| Formula | Symmetry | System | Theory | Remark | Result |
|---|---|---|---|---|---|
| titanium nitride Ti3N | #182 | (0001) facet, N-terminated, with 3 Ti beneath and, on the other side, terminated by 3 Ti, with N beneath | r²SCAN | - | mean surface energy 2.75 J/m²; mean tensile surface stress averaged over directions 1.1 N/m |
| SrCaZnBi2 | Cmc21 | neutral Bi vacancy, site 4a at 0 0.43 0.51, Bi-rich | r2SCAN+rVV10 | - | defect formation energy 2.80 eV |
| BaIrZnGa2 intermetallic | #123 | (101) facet, ZnGa-terminated, with BaIrGa beneath and, on the other side, BaIrGa-terminated, with ZnGa beneath | r²SCAN | - | mean surface energy 1.08 J/m²; mean tensile surface stress averaged over directions 1.0 N/m |
| CuC4N2H4Cl2 | #12 | - | r2SCAN+rVV10 | - | net moment 0.00 μB per atom |
| monoclinic HfO2 | P21/c | Ba on Hf's site next to Sc on Hf's site | PBE0 | - | metastable transition level above valence band (-2/-3) 2.48 eV |
| BaSr2Zn2Ga2 intermetallic | #166 | - | r2SCAN+rVV10 | - | exfoliation energy 36.7 meV/Å²; exfoliation energy 90 meV/atom; layer states at Fermi level 0.51 per eV per atom; layer work function 2.49 eV; layer thickness between outermost nuclei 8.67 Å |
| delta-Ni5Ga3 (110) surface | - | Ni-terminated, with Ga beneath and, on the other side, NiGa-terminated, with Ni beneath | r²SCAN | - | mean surface energy 1.88 J/m²; mean tensile surface stress averaged over directions 2.6 N/m |
| BaLa2PtO5 | P4/mbm | interstitial O | r2SCAN with HSE06 band edges | further charges may be stable | emission width at 300 K (hole capture at charge -2) 0.52 eV |
| Mg2GeSiN4 | #31 | Al-for-Si substitution | r2SCAN with HSE06 band edges | further charges may be stable | unpaired electrons (charge 0) 1; unpaired electrons (charge -1) 0.00 |
| BaTa2O6 | Pmma | (201) surface, ending in half a plane of O over TaO | r²SCAN | - | surface energy 1.17 J/m² |
| zinc blende BN | - | In_i migration, +3 charge state | HSE | In r2SCAN a form with the displaced host atom further from the guest, or the host further rearranged, lies up to 0.3 eV below the lowest compact form | migration barrier (in all three dimensions) 4.91 eV |
| Hg3Se2S | Cc | (001) surface, ending in Hg over Se2S | r2SCAN+rVV10 | - | work function 5.09 eV |